DFT results

## Ag5LiF6 in P-3m1
PBE+D4 results
density of states N(E) averaged over approximately EF ± 0.4 eV: 0.077 states/eV per atom

## RePtS2Te2 in Imm2, (100) in-plane biaxial strain of -1%
DFT-PBEsol results
density of states N(E) averaged over approximately EF ± 0.4 eV: 0.474 states/eV per atom
E_strain: 1.184 meV/atom
average in-plane stress (tensile positive): -0.796 GPa

## WRuIr2O8 in Cmmm, -1% biaxial strain in the (100) plane
DFT-PBE results
density of states N(E) averaged over approximately EF ± 0.4 eV: 0.398 states/eV per atom
E_strain: 4.533 meV/atom
average in-plane stress (tensile positive): -6.152 GPa

## ScSn2 in I41/amd
revPBE results
density of states N(E) averaged over approximately EF ± 0.4 eV: 0.496 states/eV per atom